First-principles data

LAK ΔSCF on r2SCAN geometries run on InGaZnO₄ in a low-density amorphous state at 5.53 g/cm³, metal atom (of those within 4 Å) whose 1s level changes most at an O vacancy (charge +2) (remark: not checked against measurements; a learned potential made the glass; without the cell's charged background, about 0.2 eV higher per unit of positive charge; some sites include a lasting rearrangement of the glass) finished: average Ga 2p binding energy shift for 10 sites occupied by Ga, with respect to the Ga average in the defect-free film = 0.53 eV, minimum Ga 2p core-level shift (CLS) across 10 Ga sites, referenced to the mean Ga binding energy in the defect-free film = 0.05 eV, shift in Ga 2p core-electron binding energy (ΔCEBE) from the Ga average of the film without defects, maximum of 10 gallium sites = 0.96 eV, average In 3d binding energy shift for 14 sites occupied by In, with respect to the In average in the defect-free film = 0.49 eV, minimum In 3d core-level shift (CLS) across 14 In sites, referenced to the mean In binding energy in the defect-free film = 0.09 eV, shift in In 3d core-electron binding energy (ΔCEBE) from the In average of the film without defects, maximum of 14 indium sites = 0.83 eV